Within GGA-PBEsol, a tetragonal O<sub>2</sub>Os(001) slab (space group P4<sub>2</sub>/mnm, no. 136) (9.6 Å film) is found to have a mean NN distance of 1.910 Å, a z<sub>max</sub> − z<sub>min</sub> of the slab's atomic positions of 7.724 Å and a separation of the closest pair of atoms of 1.836 Å.